Compound	Case	Theory	Remark	Result
atomic F adsorbed on α-quartz SiO2(0001) with 9.7 geminal silanols per nm²	surface concentration 0.70E14 cm-2	HSE06-D3//r²SCAN+rVV10	the same calculation in r2SCAN+rVV10 missed its lab check; a bond of the surface opens	ΔE$_{ads}$ (negative means binding) -0.71 eV; adsorption energy E$_{ads}$, with ½ E(F$_{2}$) as the adsorbate reference 0.07 eV
MeOH adsorbed on Si(100)-(2×1), with one F on each dimer atom	molecular adsorption, coverage 0.85 nm⁻²	r²SCAN+rVV10	not checked against measurements	ΔE$_{ads}$ (negative means binding) -0.59 eV